Calculated properties

DFT-HSE06 predicts that LaCsSTe (No. 160) has a theoretical band gap of 2.33 eV.
r²SCAN+D3(BJ) predicts that a Zn-on-Ga substitution (ZnGa) in langasite-type Ba3Ga3Si2TaO14 (1 of 6 replaced) has a net spin moment of the cell of 1 μB and a largest spin moment on one atom of 0.308 μB.